First-principles data

At the Boltzmann equation in r2SCAN+rVV10 level, Cs2PdAs2 (space group Cmcm) (temperature: 300) shows an average lattice thermal conductivity at room temperature from the Boltzmann transport equation with r2SCAN of 0.70 W/mK, a minimum principal component of κ<sub>ph</sub>(300 K) from the BTE at the r²SCAN level of 0.47 W/mK, a lattice thermal conductivity anisotropy ratio κ<sub>max</sub>/κ<sub>min</sub> at room temperature (BTE, r2SCAN) of 2.12, a mean fractional phonon linewidth at room temperature from r²SCAN Boltzmann transport calculations of 3.10 % and a proportion of κ<sub>L</sub> due to wave-like phonon tunnelling at room temperature (Boltzmann equation, r2SCAN) of 11.00 %.